Compound & Space group & Case & experiment & Theory & Result \\
\hline
La2Cu2AlInGa4 & Pmm2 & +1.5% biaxial strain in the (100) plane, other dimensions held & - & r²SCAN+D4 & density of states N(E) averaged over approximately E_F ± 0.2 eV 0.275 states/eV per atom \\
AuS2Cl & C2221 & -1% uniaxial strain along [100] & - & r2SCAN & electron band mass 0.50 m0 \\
Zn₆Mg₂Cs₂As₃P₃ & Fmm2, #42 & Fmm2 ordering, 57% unlike pairs & - & PBEsol & average volume per atom 22.4 A^3/atom \\
chalcopyrite AlAgS₂ & - & [110], [001] shear strain component = +1.5% & - & vdW-DF2 & hole effective mass m_h* harmonically averaged over directions 1.385 m0; strain energy per atom 0.402 meV per atom; τ_shear 0.375 GPa \\
NbBaAs₂ & P6₃/mmc, #194 & - & - & PBEsol+DMFT & largest long-lived d-shell local moment in the paramagnetic state 0.274 μ_B; largest instantaneous d-electron local moment 1.756 μ_B; quasiparticle mass renormalization 1.170 \\
Ge2SSe & R3m & - & - & LDA & C33 57.12 GPa; C44 19.32 GPa; Poisson's ratio from the Hill-averaged bulk and shear moduli 0.310 \\
BiAgSr₂ & Fm3̄m, #225 & - & - & HSE06 & calculated E_g 0.00 eV \\
Bi2Te3-type In₂Te₃ & R3̄m, #166 & - & In2Te3 (sphalerite, high-temperature, F-43m): band gap 1.0 eV (298 K, approximate) & rev-vdW-DF2 & calculated E_g 0.00 eV \\
Sn₃GaMg₄Ba₂ & P4̄m2, #115 & - & - & LDA & density of states N(E) averaged over approximately E_F ± 0.2 eV 0.390 states/eV per atom \\
Mo₄TaSe₁₀ & P1, #1 & at p = 4.5 GPa & - & r²SCAN+D3(BJ) & average volume per atom 19.1 A^3/atom \\
A15 IrTi₃ & - & - & - & HSE06 & density of states N(E) averaged over approximately E_F ± 0.2 eV 0.817 states/eV per atom \\
PdCoGeSi₃ & R3m, #160 & using the CoNiGeSi₃ cell parameters & - & MACE-MPA-0 (machine-learned potential) & G_VRH 19.15 GPa; VRH-averaged elastic modulus E 55.83 GPa; C11 266.1 GPa; C12 196.0 GPa; C13 214.2 GPa; C33 220.7 GPa \\
CrRaS₂ & P4/nmm, #129 & magnetic moments reversed on every other (100) plane & - & HSE06 & maximum local spin moment 3.499 μ_B \\
RhCoFe₆ & P4̄m2, #115 & - & - & MACE-MPA-0 (machine-learned potential) & formation energy per atom 0.04 eV atom⁻¹ \\
Al₂Ni₂Pd₂TiHf & Pmn2₁, #31 & - & - & r2SCAN & density of states N(E) averaged over approximately E_F ± 0.4 eV 0.638 states/eV per atom \\
LuAgS2 & I41md & - & - & r2SCAN & bulk modulus 74 GPa \\